Simulation summary

Within GGA-PBEsol, rhombohedral KReBr₆ (R3̄) (-3% equibiaxial strain in (0001)) is found to have a density of states within about 0.2 eV of the Fermi level of 0.539 states/eV per atom, a spin polarisation near the Fermi level of 99.64 %, a largest spin moment on one atom of 1.436 μB, an energy relative to the unstrained cell of 6.078 meV/atom and a mean in-plane stress, positive in tension of -0.961 GPa.